Simulation summary

harmonic transition-state theory on r²SCAN+rVV10//rev-vdW-DF2 gives decomposition of surface-bound SiCl3 to SiCl2* and Cl* on Ru/Si-terminated CsCl-type RuSi (110) (remark: the same calculation in rev-vdW-DF2 missed its lab check on barriers; the saddle is mainly another motion than the bond's breaking) a log10 of the forward rate constant in s⁻¹ (200 °C) of 3.7, a log10 of the forward rate constant in s⁻¹ (300 °C) of 5.3, a log10 of the forward rate constant in s⁻¹ (400 °C) of 6.5 and a log10 of the backward rate constant in s⁻¹ (300 °C, per site at unit coverages) of 8.7.
r²SCAN+rVV10 predicts that the reaction Si-O + HF → Si-F + H-O of one molecule with one Si-O bond in amorphous SiO2 network (at one 1.62 Å bond picked for a low transition state, with the attacked Si bonded to 4 O, and the leaving O to 2 Si at an angle of 128° to the bond) (remark: barely checked against measurements; a learned potential made the glass; probably about 0.2 eV too low, to judge by coupled cluster on molecules; the highest of 2 saddles) has a transition-state energy (relative to the free gas and the empty glass) of 0.45 eV and an activation barrier (from the molecule's lowest state beside the bond) of 0.88 eV.
B2GP-PLYP-D3(BJ)//ωB97X-D3(BJ) predicts that gaseous WO2(NMe2)2 (name: bis(dimethylamido)dioxotungsten) (remark: not checked against measurements) has an adiabatic ionization energy of 8.16 eV, an adiabatic electron affinity of 0.29 eV and an anion vertical detachment energy of 1.29 eV.
RPBE-D3//r²SCAN+rVV10 predicts that phenol adsorbed on bare anatase TiO2(101) (coverage 0.86 per nm², intact) has an adsorption energy (negative if bound) of -1.00 eV.
HISS gives a Sn–vacancy defect pair (Sn_Ga–V_O) in InGaZnO4 (IGZO) (P2/m) (with its cations ordered, on the O site with 2 Ga + 2 Zn neighbours at a mean 1.99 Å, net spin 1 μB at charge +2 and 0 μB at charge +1) (remark: one charge is never the lowest (negative U); the pair isn't bound at some charges; such values missed their lab check) a vertical emission energy if radiative (electron capture at charge +2) of 1.20 eV, a vertical photoionization energy (electron release from charge +1) of 3.57 eV, a vertical emission energy if radiative (hole capture at charge +1) of 0.47 eV and a vertical photoionization energy (hole release from charge +2) of 2.84 eV.
PBE0-D3(BJ)//ωB97X-D3(BJ) predicts that the dissociation of GeH(GeH3) into Ge(GeH3) and H in the gas phase (remark: not checked against measurements) has a bond dissociation energy at 0 K of 2.78 eV.
optB88-vdW//rev-vdW-DF2 gives the reaction Mo((CH3)3CN)(N(CH3)2)* → Mo(N(CH3)2)* + (CH3)3CN* on Si-terminated tetragonal MoSi2(112) (remark: this method puts whole depositions too far uphill) a reaction energy (each species adsorbed separately) of 0.10 eV.
ωB97X-D3(BJ) gives gaseous Ta(NEt2)3⁻ (doublet, anion of: tris(diethylamido)tantalum) (remark: more diffuse functions might bind the anion more; the ion is at best metastable) a shortest Ta-N distance (center to ligand) of 2.023 Å, a longest Ta-N distance (center to ligand) of 2.049 Å, a smallest N-Ta-N angle of 106 degrees and a largest N-Ta-N angle of 127 degrees.
ωB97X-D3(BJ) predicts that the gas-phase abstraction Ir(EtCp)(cod) + OH → Ir(cyclo[CH2CH2CHCHCH2CHCHCH])(EtCp) + H2O (cod: 1,5-cyclooctadiene) has an activation entropy at 298 K and 1 bar (from separated reactants, doublet path) of -141.5 J/(mol K) and a zero-point contribution to the activation enthalpy (from separated reactants, doublet path) of -1.3 kJ/mol.
scalar-relativistic PBE0 gives an isolated pair of neutral Cs and Hg atoms (lowest electronic state found, classical scattering by the repulsive part of the potential, by centre-of-mass energy) (remark: not checked against measurements) a momentum-transfer cross section (at 100 eV) of 6.13 Å², a momentum-transfer cross section (at 300 eV) of 3.99 Å², a momentum-transfer cross section (at 1000 eV) of 2.33 Å² and a momentum-transfer cross section (at 3000 eV) of 1.30 Å².
r²SCAN ΔSCF on r²SCAN+rVV10 geometries gives an O atom (bonded to H and C, and to Ir of the surface; donating an H bond to O) of intact adsorbed hexafluoroacetylacetone (enol) on adsorbate-free Ir(111) (coverage 0.98 per nm²) (remark: not checked against measurements) a core-level O 1s binding-energy shift (relative to O bonded to H and C in gaseous Hhfac, after adding the adsorbate-free surface's work function) of -2.70 eV, an initial-state part of the O 1s shift (relative to O bonded to H and C in gaseous Hhfac, after adding the adsorbate-free surface's work function) of 0.19 eV and a final-state (screening) part of the O 1s shift (relative to O bonded to H and C in gaseous Hhfac, after adding the adsorbate-free surface's work function) of -2.89 eV.
HSE06 + Boltzmann transport with a constant mean free path predicts that hexagonal tantalum disilicide (r2SCAN structure) (remark: the same calculation in r2SCAN missed its lab check; the mean Hall coefficient's sign depends on the scattering that is assumed) has an ordinary weak-field Hall coefficient at 295 K (negative if electron-like) (field along a) of 1.35 ×10⁻¹⁰ m³/C, an ordinary weak-field Hall coefficient at 295 K (negative if electron-like) (field along c) of 4.70 ×10⁻¹⁰ m³/C and an ordinary weak-field Hall coefficient at 295 K (negative if electron-like) (averaged over directions) of 2.47 ×10⁻¹⁰ m³/C.